Calculated properties

compound  case  method  remark  ⁶⁹Ga isotropic hyperfine coupling [MHz]  ⁶⁹Ga anisotropic hyperfine parameter b (A∥ = a + 2b) [MHz]
GaN (gallium(III) nitride)  Mn incorporated on the Ga sublattice adjacent to Mg incorporated on the Ga sublattice, charge +1, spin 1, about Cs symmetry, nucleus: Ga with 4 N at 1.92 to 2.04 Å, 3.2 Å from the atom with the most spin, mean of 2 alike  r2SCAN on HSE06 geometries  the isotropic part lacks core polarization; in a test radical the isotropic part was over 25% off the all-electron value  27.7  2.18